{"compound": "tetragonal Ru2 V3", "space_group": "P4/mmm", "system": "(110) in-plane biaxial strain of +1%", "method": "DFT (r2SCAN)", "(110) out-of-plane strain [%]": -0.942}
{"compound": "hexagonal ordered GaSe0.75S0.25", "space_group": "P63mc", "system": "-1.2% strain applied along the [1-100] axis", "method": "EV93", "calculated VBM–CBM gap [eV]": 1.66}
{"compound": "monoclinic Cs3 F6 Rh1", "space_group": "C2/m", "system": "-1% strain applied along the [010] axis", "method": "optPBE-vdW", "calculated VBM–CBM gap [eV]": 2.24}
{"compound": "SnAl2GeP4", "space_group": "Amm2", "system": "Amm2 order with 0% unlike pairs", "method": "DFT (r2SCAN)", "V/N [A^3/atom]": 21.1}
{"compound": "orthorhombic Co1 Ge2 Ir1 Ta2", "space_group": "Pmc21", "system": "(100) in-plane biaxial strain of +2.4%", "method": "DFT (r2SCAN)", "remark": "doubtful: the average over energy may be far from the value at the Fermi level itself, and can even change the other way", "DOS within ~0.4 eV of EF [states/eV per atom]": 0.384}
{"compound": "monoclinic Se4 Ta1 V1", "space_group": "P2/c", "method": "hybrid DFT (HSE06)", "calculated VBM–CBM gap [eV]": 0.00}
{"compound": "monoclinic As1 Bi1 Se3", "space_group": "P21/m", "method": "PBE0", "calculated minimum direct band gap [eV]": 1.699}
{"compound": "tetragonal Mg5 Zr4", "space_group": "I4/mmm", "method": "hybrid DFT (HSE06)", "ΔHf [eV atom⁻¹]": 0.01}